When V₃Pd₆Pt₂ (P1̄) is calculated with DFT (r2SCAN), the volume is 15 Å³/atom.